Simulation summary

Within r2SCAN meta-GGA, Fe4GaS8 (F-43m) is found to have a density of 4.15 g/cm^3, an energy relative to the most stable decomposition products of 121 meV per atom, an energy of cohesion of 3.94 eV per atom and an electronic density of states at the Fermi level N(E<sub>F</sub>) of 0.32 per eV per atom.